Computed values

Crystal & Symmetry & System & Theory & Remark & Result \\
\hline
Ru10SiGe & C2/m & - & PBEsol & - & theoretical energy band gap 0.00 eV \\
Ni$_2$C & Pnnm, orthorhombic & - & PBEsol & - & lowest optical phonon frequency at Γ (imaginary shown as negative) 128.6 cm^-1 \\
ZrTi2S5Se & P3m1 & - & rVV10 & without LO-TO splitting & highest Γ-point phonon frequency 354 cm^-1 \\
Sn6As5P & Cm & - & SCAN+rVV10 & - & energy of mixing ΔE$_{mix}$ (reference states: SnP and SnAs, both in space group C2/m) 2.643 meV/atom \\
Ge$_4$Si & C2/m, monoclinic & - & PBEsol & - & E$_f$ 0.01 eV atom⁻¹ \\
Rb$_2$HfFBr$_5$ & I4mm, tetragonal & - & r2SCAN+D3(BJ) & without LO-TO splitting & highest Γ-point phonon frequency 564 cm^-1 \\
CaLu$_2$Ru & P4/mmm, tetragonal & using the CaY$_2$Ru cell parameters & PBEsol & - & phonon resistivity ρ$_{ph}$ perpendicular to c at T = 300 K 14.66 μΩ cm; c-axis electron-phonon resistivity at 300 K 9.146 μΩ cm; electron-phonon coupling strength λ 0.109; mean free path of electrons at 300 K 19.55 nm \\
Hf$_3$S$_3$Se$_2$Te & P3m1, trigonal & - & optB88-vdW & doubtful: it includes the strain energy of another functional's geometry & E$_f$ -1.54 eV atom⁻¹ \\